As₂S₂Se [R3̄m] | LDA (remark: doubtful: the gap is so narrow that the bands may be inverted) | hole eff. mass (directional harmonic avg.) 0.105 m0
C10H9N3 [P-1], at 1 GPa | optB88-vdW | hole eff. mass (directional harmonic avg.) 2.980 m0
ordered Ge₀.₅Si₀.₅O₂ [P4̄2₁m], biaxial ε∥ = +1.6%, (001) plane | r2SCAN | hole eff. mass (directional harmonic avg.) 1.347 m0 | E_strained − E_unstrained 5.622 meV/atom | average in-plane stress (tensile positive) 6.857 GPa
Ag4CuAuV2Te8 [I-4m2] | PBEsol | hole eff. mass (directional harmonic avg.) 0.385 m0
Ti₃Pt₃Ge₂Si [Imm2] | PBEsol | hole eff. mass (directional harmonic avg.) 0.685 m0
HfPtO₄ [Cmmm] | MS-B86bl (remark: doubtful) | hole eff. mass (directional harmonic avg.) 1.677 m0
C4H8N2O4 [C2/m], +1.2% shear strain between [100] and [010] | LDA (remark: doubtful) | hole eff. mass (directional harmonic avg.) 5.700 m0
C₁₀H₁₂O₈ [P1̄], at a pressure of 1 GPa | r2SCAN+D3(BJ) (remark: doubtful) | hole eff. mass (directional harmonic avg.) 4.799 m0
CdMg₄S₃Te₂ [Imm2] | SCAN | hole eff. mass (directional harmonic avg.) 0.591 m0
C₆N₆O₃ [P2₁], at a pressure of 2 GPa | rVV10 (remark: doubtful) | hole eff. mass (directional harmonic avg.) 3.940 m0
ScNbO₄ (scandium orthoniobate) [P4̄m2], cell parameters taken from YNbO₄ | r2SCAN (remark: doubtful) | hole eff. mass (directional harmonic avg.) 1.777 m0
Ga₂SeSTe [Cc], shear strain of +1.5% between the [010] and [001] directions | r2SCAN (remark: doubtful) | hole eff. mass (directional harmonic avg.) 0.570 m0
ZrW2S8 [P-3m1] | r2SCAN+D3(BJ) (remark: doubtful) | hole eff. mass (directional harmonic avg.) 0.777 m0
Lu₃AlTe₆ [R3̄] | PBEsol (remark: doubtful: the gap is so narrow that the bands may be inverted) | hole eff. mass (directional harmonic avg.) 0.198 m0
K₂PbHfSe₄ [P2/m] | PBEsol | hole eff. mass (directional harmonic avg.) 0.348 m0 | Hill-averaged shear modulus GH 23.16 GPa | Hill-averaged Young's modulus 57.80 GPa | Poisson's ratio (Hill) 0.248 | vL (polycrystal) 3.461 km s⁻¹
NaCP [Cm], at a pressure of 0.5 GPa | WC (remark: doubtful) | hole eff. mass (directional harmonic avg.) 1.663 m0
As2S3 [Pnma], on the lattice of As2Se3 | rev-vdW-DF2 | hole eff. mass (directional harmonic avg.) 0.944 m0
Ti3Si5C8 [P3m1] | r2SCAN | hole eff. mass (directional harmonic avg.) 0.589 m0
CaZnO₂ [Pmmn], biaxial ε∥ = -1.2%, (001) plane | PBEsol (remark: doubtful) | hole eff. mass (directional harmonic avg.) 0.857 m0
InB₆Sb₇ [R3] | LDA | hole eff. mass (directional harmonic avg.) 0.204 m0
C24H28N2O4 [C2/c], at 2 GPa | SCC-DFTB+LJ (tight binding) (remark: doubtful) | hole eff. mass (directional harmonic avg.) 3.804 m0
C₂₄H₁₆ [P2₁], at a pressure of 8 GPa | non-SCC DFTB+LJ (tight binding) | hole eff. mass (directional harmonic avg.) 4.160 m0
Al₂B₄As₃PSb₂ [Cm] | PBEsol | hole eff. mass (directional harmonic avg.) 0.266 m0
CsAlSe2 [C2/c] | rSCAN | hole eff. mass (directional harmonic avg.) 1.504 m0